Simulation summary

When gaseous AsS⁺ (singlet, cation of: arsenic monosulfide) is calculated with ωB97X-D3(BJ), the distance between the arsenic and sulfur atoms is 1.918 Å.